Calculated properties

GaSbSe₂Te (R3m) was studied in PET-OMAD-S+D3(BJ) (machine-learned potential), where its lowest Γ-point phonon frequency excluding acoustic modes (imaginary reported as negative) equals 60.28 1/cm.

Within PET-OMAD-S (machine-learned potential), hcp Al is found to have a total energy with respect to the face-centered cubic phase of 27.87 meV atom⁻¹.